Simulation summary

formula & case & method & remark & s contribution to the local spin moment in the PAW sphere [electrons] & p component of the local spin magnetization in the PAW sphere [electrons] & d component of the site-projected spin magnetisation (PAW sphere) [electrons] \\
\hline
amorphous InGaZnO4 of low density (5.53 g/cm³) & In atom (neighbours O at 2.03, 2.09, 2.21 and 2.22 Å; nearest metal In at 3.04 Å; 2.26 Å from the defect) at an O vacancy (charge +1; the missing O was bonded to 4 In; nearest metals In at 2.2 Å, In at 2.3 Å, In at 2.5 Å, In at 2.5 Å and Ga at 3.5 Å) & LAK on r2SCAN geometries & a learned potential made the glass; this form is never the stable one in HSE06 & 0.052 & 0.045 & 0.009 \\